Computed values

Formula	Case	Theory	Remark	Substitution energy [eV]
mitrofanovite Pt₃Te₄	Br_Te (site 2 of 2), 1/16 substitution	MACE-MPA-0 (machine-learned potential)	doubtful: it includes the strain energy of another functional's geometry	0.4